Q: What does scalar-relativistic CCSD(T) give for a neutral He atom interacting with a neutral Ag atom in vacuum (zero of energy at infinitely separated atoms, lowest electronic state obtained) (remark: not checked against measurements)?
A: The pair interaction energy at an interatomic distance of 0.7 Å is 70.77 eV, the pair interaction energy at an interatomic distance of 0.8 Å is 43.98 eV, the pair interaction energy at an interatomic distance of 0.9 Å is 27.77 eV, the pair interaction energy at an interatomic distance of 1 Å is 17.62 eV, the pair interaction energy at an interatomic distance of 1.1 Å is 11.24 eV and the pair interaction energy at an interatomic distance of 1.2 Å is 7.251 eV.

Q: What does scalar-relativistic MP2 give for an isolated pair of neutral P and Nb atoms (lowest electronic state found, relative to the separate atoms) (remark: not checked against measurements)?
A: The pair interaction energy at an interatomic distance of 1.3 Å is 26.98 eV, the pair interaction energy at an interatomic distance of 1.4 Å is 16.24 eV, the pair interaction energy at an interatomic distance of 1.5 Å is 8.728 eV, the pair interaction energy at an interatomic distance of 1.6 Å is 3.485 eV, the pair interaction energy at an interatomic distance of 1.8 Å is -2.263 eV and the pair interaction energy at an interatomic distance of 2 Å is -4.246 eV.

Q: What does scalar-relativistic LDA give for an isolated pair of neutral Na and Re atoms (lowest electronic state found, relative to the separate atoms) (remark: not checked against measurements; lacks spin-orbit coupling, which matters here)?
A: The pair interaction energy at an interatomic distance of 2.6 Å is -0.696 eV.

Q: What does scalar-relativistic PBE0 give for a neutral Cd atom interacting with a neutral Sn atom in vacuum (zero of energy at infinitely separated atoms, lowest electronic state obtained) (remark: not checked against measurements)?
A: The pair interaction energy at an interatomic distance of 0.8 Å is 671.5 eV, the pair interaction energy at an interatomic distance of 0.9 Å is 423.9 eV, the pair interaction energy at an interatomic distance of 1 Å is 275.7 eV, the pair interaction energy at an interatomic distance of 1.1 Å is 181.2 eV, the pair interaction energy at an interatomic distance of 1.2 Å is 117.0 eV and the pair interaction energy at an interatomic distance of 1.3 Å is 75.60 eV.